vdW-DF-cx gives tetragonal Ag<sub>2</sub>AuTlTiS<sub>4</sub> (#111) (remark: doubtful: the cell and its end members may not have kept one structure) a ΔH<sub>mix</sub> relative to Ag<sub>3</sub>TlTiS<sub>4</sub> (P-43m) and Au<sub>3</sub>TlTiS<sub>4</sub> (P-43m) of 0.280 meV atom⁻¹. In experiments on Pb (phase not stated), the Debye temperature is 88 K (14 to 573 K, calorimetric, mean value fitted over temperature range). DFT (PBEsol) gives hexagonal close-packed elemental lead a Debye characteristic temperature from elastic data of 116.6 K. HSE12s gives rhombohedral CsAlC<sub>2</sub>S<sub>6</sub> (#148) a computed VBM–CBM gap of 1.87 eV. r2SCAN meta-GGA gives monoclinic Ba<sub>4</sub>ZnBi<sub>5</sub> (#12) an atomic volume of 38.4 Å^3/atom. optB88-vdW predicts that rhombohedral In<sub>5</sub>NAs<sub>3</sub>Sb (#160) has a DOS within ~0.2 eV of E<sub>F</sub> of 0.101 states/eV per atom. In experiments on unstrained SnO2 (P42/mnm), the refractive index is 2.1. In experiments on unstrained SnO2 (rutile, P42/mnm), the electronic permittivity is 4. r2SCAN meta-GGA predicts that alpha-PbO2-type tin(IV) oxide (#60) (shear strain of +3.6% between the [010] and [100] directions) has a lowest optical phonon frequency at Γ (imaginary shown as negative) of 143.1 cm^-1, a mean high-frequency relative permittivity of 4.217 and a n<sub>avg</sub> (long-wavelength limit, mean over directions) of 2.054. vdW-DF2 predicts that trigonal Cd<sub>3</sub>HgSe<sub>2</sub>Te<sub>2</sub> (#156) has an incompressibility of 32 GPa. r2SCAN meta-GGA predicts that rhombohedral CsAcTeSe (#160) (under uniaxial strain of +1% in the [11-20] direction, other dimensions fixed) has an average distance from each atom to its closest neighbor of 3.355 Å, a shortest center-to-vertex distance in the Te coordination polyhedron of 3.349 Å and a d<sub>max</sub> from Te to its first coordination shell of 3.355 Å. r2SCAN meta-GGA gives tetragonal Fe<sub>3</sub>RuPt<sub>4</sub> (#139) (remark: not the ground state; doubtful: the cell and its end members may not have kept one structure) a ΔH<sub>mix</sub> relative to FePt (P4/mmm) and RuPt (P4/mmm) of -10.67 meV atom⁻¹. DFT (PBEsol) predicts that monoclinic BaPbS<sub>2</sub> (#6) has a shear sound speed (polycrystalline) of 1.691 km s⁻¹ and a Debye characteristic temperature from elastic data of 182.6 K. r2SCAN meta-GGA gives orthorhombic SrCaRh<sub>4</sub>Sn<sub>4</sub> (#65) (uniaxial strain ∥ [001]: +3%) a d<sub>max</sub> from Sn to its first coordination shell of 2.937 Å and an avg. transverse strain ε<sub>T</sub> of -0.866 %. SevenNet-0 (machine-learned potential) gives cubic Rb<sub>2</sub>NaAlH<sub>6</sub> (#225) an incompressibility of 23 GPa. Experiment gives YSi2 (phase not stated) a band gap of 0 eV (metallic, no gap). MN12-SX predicts that hexagonal yttrium disilicide (#191) has a computed VBM–CBM gap of 0.00 eV. DFT (PBEsol) gives orthorhombic ZrNb<sub>5</sub> (#65) (at 7.5 GPa) an atomic volume of 17.4 Å^3/atom. HSE06 hybrid DFT gives orthorhombic Nb<sub>3</sub>PtN (#47) an E<sub>f</sub> of -0.74 eV per atom. PET-OMAD-S (machine-learned potential) predicts that monoclinic Mg<sub>2</sub>TaN<sub>3</sub> (#12) has an atomic volume of 10.3 Å^3/atom. SevenNet-0 (machine-learned potential) gives rhombohedral CsK<sub>3</sub>H<sub>4</sub>S<sub>4</sub> (#160) an E<sub>f</sub> of -0.79 eV per atom. r2SCAN meta-GGA predicts that rhombohedral tantalum(II) oxide (#166) (at 16 GPa) has an a of 2.758 Å, a unit-cell parameter c of 9.497 Å, a ρ<sub>calc</sub> of 15.68 g cm⁻³, an average distance from each atom to its closest neighbor of 2.245 Å, a shortest center-to-vertex distance in the Ta coordination polyhedron of 2.245 Å and a d<sub>max</sub> from Ta to its first coordination shell of 2.245 Å. PET-MAD-S 1.6 (machine-learned potential) gives tetragonal TiGeO<sub>4</sub> (#119) a ΔH<sub>mix</sub> relative to TiO<sub>2</sub> (I41/amd) and GeO<sub>2</sub> (I41/amd) of 24.84 meV atom⁻¹. vdW-DF2 predicts that tetragonal Ag<sub>2</sub>Si (#129) has a DOS within ~0.2 eV of E<sub>F</sub> of 0.424 states/eV per atom. LDA (VWN) gives tetragonal HfZrTa<sub>2</sub>Ge<sub>2</sub> (#107) (uniaxial strain ∥ [110]: +1%) a computed VBM–CBM gap of 0.00 eV. HSE06 hybrid DFT predicts that cubic NaBaSrO<sub>6</sub>I (#216) has a ρ<sub>calc</sub> of 5.595 g cm⁻³, an average distance from each atom to its closest neighbor of 2.115 Å, an a of 8.238 Å, an average distance from Ba to its 12 nearest neighbors of 2.919 Å and an average distance from Sr to its 12 nearest neighbors of 2.919 Å. vdW-DF-C09 predicts that monoclinic ordered AlP<sub>0.4</sub>Sb<sub>0.6</sub> (#5) has an E<sub>f</sub> of -0.30 eV per atom. DFT (PBEsol) predicts that CaScGa (P63/mmc) (remark: without LO-TO splitting) has an ω<sub>max</sub>(Γ) of 265 cm^-1. PET-OMat-S (machine-learned potential) predicts that RhNiSi4 (R-3m) has an incompressibility of 153 GPa. PET-OMAD-S (machine-learned potential) predicts that Hf2TaC2 (R-3m) has a lowest optical phonon frequency at Γ (imaginary shown as negative) of 107.3 cm^-1. HISS gives hexagonal SrRhP (#187) an incompressibility of 95 GPa. PBE0 gives monoclinic Cu2SiS3 (Cc) (+3.6% uniaxial strain along [001]) an atomic volume of 18.1 Å^3/atom. HSE06+BSE predicts that tetragonal RbClF (#139) has a binding energy E<sub>b</sub> of the lowest-energy direct exciton of 3.410 eV and an E<sub>X</sub> (lowest bright state) of 3.682 eV. DFT (PBEsol) predicts that V2WMo (Fm-3m) (at 3 GPa) has a DOS within ~0.2 eV of E<sub>F</sub> of 0.695 states/eV per atom and a mean Fermi velocity ⟨v<sub>F</sub>⟩ of 6.435 10⁵ m/s. r2SCAN+D4 predicts that rhombohedral CdZn<sub>4</sub>Se<sub>2</sub>Te<sub>3</sub> (#160) (uniaxial strain ∥ [1-100]: -1%) has an atomic volume of 26.9 Å^3/atom. r2SCAN meta-GGA predicts that rock-salt lead monotelluride (uniaxial strain ∥ [111]: +1.2%) has an E<sub>strain</sub> of 0.645 meV atom⁻¹ and a tension-positive uniaxial stress of 0.499 GPa.